First-principles data

With DD-PBE0 on HSE06 geometries, we obtain for a boron atom occupying a silicon lattice site next to a missing nitrogen atom in β-silicon nitride (charge +1, spin 1/2, on the N site with 3 Si at a mean 1.73 Å, about Cs symmetry, nucleus: N with 3 Si at 1.69 to 1.75 Å, 1.69 Å from the atom with the most spin) (remark: this charge is never the stable one) an a_iso(¹⁴N) of 21.8 MHz, a dipolar hyperfine coupling T of ¹⁴N (A∥ = A_iso + 2T) of 4.15 MHz, a C_Q(¹⁴N) of -2.08 MHz and a local spin population from Voronoi analysis of 0.081 electrons.